Compound & Space group & Theory & Remark & E_form [eV per atom] \\
\hline
InBNSb & P3m1 & PET-OMat-S (machine-learned potential) & - & 0.15 \\
tetragonal ordered Sn0.5Ge0.5 & I-4m2, No. 119 & DFT (PBEsol) & - & 0.10 \\
tetragonal C2NbSc & P4/mmm, No. 123 & DFT (PBEsol) & - & -0.65 \\
W2V2S7Te & P3m1 & PBE+D3(BJ) & - & -0.85 \\
trigonal ordered Ta0.5Nb0.5P & P3m1, No. 156 & LAK & doubtful: it includes the strain energy of another functional's geometry & -0.55 \\
PaN & P63/mmc & r2SCAN meta-GGA & - & -1.28 \\
In2GaP2Sb & P3m1 & LAK & doubtful: it includes the strain energy of another functional's geometry & -0.34 \\
LaMn9Si4 & I4/mcm & DFT (PBE) & - & -0.37 \\
rhombohedral ordered LiTa0.5Nb0.5S3 & R-3, No. 148 & SevenNet-l3i5 (machine-learned potential) & - & -0.94 \\
orthorhombic ordered Hg0.8Mg0.2Te & Imm2, No. 44 & MACE-MPA-0+D3(BJ) (machine-learned potential) & - & -0.23 \\
hexagonal C3Mo2SiTi2 & P63/mmc, No. 194 & DFT-LDA & doubtful: it includes the strain energy of another functional's geometry & -0.45 \\
trigonal ordered InAs0.75Sb0.25 & P3m1, No. 156 & DFT (PBE) & - & -0.18 \\
trigonal ClMn2P & P3m1, No. 156 & DFT (PBEsol) & not the ground state & -0.08 \\
rhombohedral ordered SnS0.75Se0.25 & R-3m, No. 166 & DFT (PBEsol) & - & -0.45 \\
rhombohedral CdCl6Cu2Mn & R3, No. 146 & DFT (PBEsol) & - & -0.82 \\
hexagonal AsFeMn & P-62m, No. 189 & PET-OMat-S (machine-learned potential) & - & -0.20 \\